Calculated properties

* rock salt barium telluride, +3% (110) biaxial strain: PBEsol lowest optical phonon at the zone centre (negative if imaginary) 73.98 cm⁻¹, mean lattice thermal conductivity at 300 K 5.444 W/(m K), mean lattice thermal conductivity at 300 K with a single isotope of each element 5.566 W/(m K)
* trigonal MgSb2C2 [P-3m1]: PBEsol (remark: doubtful: it relaxed to a cell whose proportions differ from the given one's by over 8%) density of states within about 0.2 eV of the Fermi level 0.115 states/eV per atom
* Ag3Cu [Pm-3m]: PBEsol density of states within about 0.2 eV of the Fermi level 0.266 states/eV per atom
* tetragonal Ba3Ti2O7 [I4/mmm]: vdW-DF-C09 mean electron effective mass 0.61 electron masses
* rhombohedral MgCdPd3Si [R3m]: r2SCAN volume 16.2 Å³ per atom
* orthorhombic TiCuAl4 [Cmmm]: LDA volume 17.4 Å³ per atom
* monoclinic NaAl2S3I [Cm], under biaxial strain of -2.25% in the (001) plane, other dimensions fixed: r2SCAN static dielectric constant 6.4
* orthorhombic NbPt [Pmma]: PBEsol (remark: without LO-TO splitting) highest zone-center phonon frequency 214 cm⁻¹
* Mg2CdZnTe4 [Cm], +0.75% uniaxial strain along [010]: PBEsol energy relative to the unstrained cell 0.221 meV/atom, uniaxial stress, positive in tension 0.294 GPa
* tetragonal ZrRuCoSi2 [I-4m2]: r2SCAN-L density of states within about 0.2 eV of the Fermi level 0.482 states/eV per atom
* triclinic Cs2HgPo2 [P-1]: DSH calculated band gap 1.94 eV
* cubic dinickel silicide (Ni2Si) [Fm-3m]: PBEsol+DMFT largest lasting moment of a d shell in the paramagnet 0.072 μB, largest instantaneous moment of a d shell 0.981 μB, mass enhancement of the quasiparticles 1.248
* monoclinic PdSnSe4 [C2/m]: r2SCAN+D3(BJ) lowest optical phonon at the zone centre (negative if imaginary) 82.65 cm⁻¹
* hexagonal aluminum monosulfide (AlS) [P63/mmc], under 3 GPa pressure: rVV10 calculated smallest direct gap 2.326 eV
* NaLi2BrI2 [I4/mmm], at 4 GPa: r2SCAN+D3(BJ) (remark: without LO-TO splitting) highest zone-center phonon frequency 236 cm⁻¹
* trigonal VPt2S3Se3 [P3m1]: r2SCAN+rVV10 density of states within about 0.2 eV of the Fermi level 0.285 states/eV per atom, spin polarisation near the Fermi level 62.45 %, largest spin moment on one atom 1.475 μB
* monoclinic Ag2CaCl4 [C2/m]: MACE-MPA-0 (machine-learned potential) (remark: without LO-TO splitting) highest zone-center phonon frequency 225 cm⁻¹
* orthorhombic ordered Ta0.5Nb0.5N [Pmc21]: PET-OMAD-S (machine-learned potential) lowest optical phonon at the zone centre (negative if imaginary) 87.61 cm⁻¹
* cubic CaMnCr4Se8 [F-43m], uniaxial strain ε = -0.5% along [111]: LDA net magnetic moment 1.21 μB per atom
* tetragonal ordered ZnGe0.5Si0.5N2 [I-4]: r2SCAN lattice constant a 4.500 Å, lattice constant c 8.520 Å, density 5.534 g/cm³, mean distance to the nearest neighbour 1.836 Å, shortest distance from Zn to its first shell of neighbours 2.034 Å, longest distance from Zn to its first shell of neighbours 2.044 Å
* orthorhombic ordered PbSnS1.5Te0.5 [Amm2]: HSE06 calculated band gap 0.71 eV
* TiZn2Si [P4/mmm]: PET-OMat-S (machine-learned potential) (remark: without LO-TO splitting) highest zone-center phonon frequency 315 cm⁻¹
* Ba4As2HBr [R-3m], +3% biaxial strain in the (0001) plane, other dimensions held: SOGGA calculated band gap 1.32 eV
* trigonal CaMn2As2 [P-3m1]: HISS (remark: not the ground state) net magnetic moment 2.00 μB per atom